Calculated properties

Formula & Symmetry & Case & Functional & Calculated band gap after complete H removal [eV] \\
\hline
KPdH2 & P4/mmm & element: H & r2SCAN meta-GGA & 0.00 \\